{"formula": "tetragonal O3PbTi", "sg": "P4mm", "case": "W interstitial defect", "xc": "HSE", "remark": "a lower state may be missing; spin-orbit coupling matters here, and is left out; less sure for a partly filled d or f shell; an unsure finite-size correction; the host's gap is unsure; the guest may have taken a host atom's site; this method missed its lab check", "transition level above valence band (+6/+5) [eV]": 1.74, "transition level below conduction band (+6/+5) [eV]": 1.41}
{"formula": "oxygen interstitial (O_i) in a-In-Ga-Zn-O with In:Ga:Zn = 2:1:3", "case": "at a site where it rests at charge 0 as a peroxide ion, with O bonded to Zn at 2.14 Å, In at 2.27 Å, In at 2.34 Å, and O bonded to Zn at 2.06 Å, Zn at 2.07 Å, Ga at 2.23 Å", "xc": "HSE", "remark": "a learned potential made the glass; not checked against measurements, and a related check on crystals missed; one site in one model; includes a lasting rearrangement of the glass", "transition level above valence band (0/-2) [eV]": 2.07}
{"formula": "Ru atom inserted into amorphous SiBCN containing 8% H", "case": "mean over cells' lowest sites", "xc": "PBEsol on r2SCAN geometries", "remark": "not checked against measurements; the glass is a bond-switching model; the guest binds to a flaw of the glass in some cells; this method may prefer other sites", "transition level above valence band (0/-1) [eV]": 1.95}
{"formula": "Al_i in amorphous La2Si2O7", "case": "mean over cells' lowest sites", "xc": "r2SCAN+rVV10 on r2SCAN geometries", "remark": "not checked against measurements; a learned potential made the glass", "transition level above valence band (+3/+1) [eV]": 3.58}
{"formula": "anatase (O2Ti)", "case": "Ta atom occupying a Ti lattice site", "xc": "HSE06 + a hydrogenic model with r2SCAN's band mass", "remark": "spin-orbit coupling matters here, and is left out; less sure for a partly filled d or f shell; the host's gap is unsure; this method missed its lab check", "transition level above valence band (+1/0) [eV]": 3.68, "transition level below conduction band (+1/0) [eV]": 0.00}
{"formula": "Si2ON2", "sg": "Cmc21", "case": "Sc on Si's site", "xc": "DD-RSH-CAM", "remark": "less sure for a partly filled d or f shell; a lower state may be missing; the host's gap may be too wide; this method missed its lab check", "transition level above valence band (+1/0) [eV]": 1.19, "transition level below conduction band (+1/0) [eV]": 6.92, "transition level above valence band (0/-1) [eV]": 1.92, "transition level below conduction band (0/-1) [eV]": 6.19, "transition level above valence band (-1/-3) [eV]": 7.37, "transition level below conduction band (-1/-3) [eV]": 0.74}
{"formula": "2H-MoS2", "sg": "P63/mmc", "case": "Sc on Mo's site", "xc": "G0W0 from r2SCAN + r2SCAN+rVV10 relaxation energies", "remark": "less sure for a partly filled d or f shell; not converged with the cell's size; not checked against measurements", "transition level above valence band (-1/-2) [eV]": 0.89}
{"formula": "beta-N4Si3", "case": "Se atom occupying a N lattice site, on the N site with 3 Si neighbours at a mean 1.74 Å, net spin 1 μB at charge -2 and 0 μB at charge -3", "xc": "r²SCAN", "remark": "it has rearranged away from the named sites; one charge is never the lowest (negative U); this method missed its lab check", "transition level above valence band (-2/-3) [eV]": 3.87, "transition level below conduction band (-2/-3) [eV]": 1.12}
{"formula": "alpha-quartz GeO2", "sg": "P3121", "case": "Mg on Ge's site", "xc": "HSE", "remark": "the host's gap may be too narrow", "transition level above valence band (+1/-1) [eV]": 2.36, "transition level below conduction band (+1/-1) [eV]": 3.50, "transition level above valence band (-1/-2) [eV]": 2.88, "transition level below conduction band (-1/-2) [eV]": 2.98}
{"formula": "ruthenium adatom on a free-standing trigonal-prismatic (2H) MoTe2 monolayer", "xc": "r2SCAN+rVV10", "remark": "the same atoms are lower as another defect; such values missed their lab check", "transition level above valence band (+1/0) [eV]": 0.17, "transition level below conduction band (+1/0) [eV]": 1.00, "transition level relative to the vacuum level (+1/0) [eV]": -4.90, "transition level above valence band (0/-1) [eV]": 1.08, "transition level below conduction band (0/-1) [eV]": 0.10, "transition level relative to the vacuum level (0/-1) [eV]": -4.00}
{"formula": "alpha-quartz O2Si", "case": "F atom occupying an O lattice site, net spin 0 μB at charge +1 and 1 μB at charge 0", "xc": "r²SCAN", "remark": "one charge is never the lowest (negative U); this method missed its lab check", "transition level above valence band (+1/0) [eV]": 4.54, "transition level below conduction band (+1/0) [eV]": 2.07}
{"formula": "Sb adatom on freestanding monolayer 1T-SnS2", "xc": "rev-vdW-DF2", "remark": "a carrier spreads over the cell; such values missed their lab check", "transition level above valence band (0/-1) [eV]": 1.75, "transition level below conduction band (0/-1) [eV]": -0.27, "transition level relative to the vacuum level (0/-1) [eV]": -5.19}
{"formula": "4H-SiC", "sg": "P63mc", "case": "Ru on Si's site, in its lowest form at each charge", "xc": "DD-r2SCAN", "remark": "not checked against measurements", "transition level above valence band (+1/0) [eV]": 0.87, "pressure coefficient of the transition level's height above the valence band (+1/0) [meV/GPa]": 5, "pressure coefficient of the transition level's depth below the conduction band (+1/0) [meV/GPa]": -2}
{"formula": "diamond cubic Si", "case": "Al–C defect pair (Al_Si–C_i), in its lowest form at each charge", "xc": "r²SCAN", "transition level above valence band (0/-1) [eV]": 0.56, "pressure coefficient of the transition level's height above the valence band (0/-1) [meV/GPa]": 2, "pressure coefficient of the transition level's depth below the conduction band (0/-1) [meV/GPa]": -19}
{"formula": "ZnTe", "sg": "F-43m", "case": "O on Te's site", "xc": "DD-RSH-CAM", "remark": "spin-orbit coupling matters here, and is left out", "transition level above valence band (0/-1) [eV]": 1.96, "transition level below conduction band (0/-1) [eV]": 0.85, "transition level above valence band (-1/-2) [eV]": 2.36, "transition level below conduction band (-1/-2) [eV]": 0.45}
{"formula": "Pt vacancy in freestanding monolayer 1T-PtS2", "xc": "r2SCAN+rVV10 + SOC", "remark": "such values missed their lab check", "transition level above valence band (0/-1) [eV]": 1.71, "transition level below conduction band (0/-1) [eV]": 0.30, "transition level relative to the vacuum level (0/-1) [eV]": -4.89}